Computed values

Calculations on cubic Ag₂LiSi (No. 225) with HSE12s+SOC yield a theoretical band gap of 0.00 eV.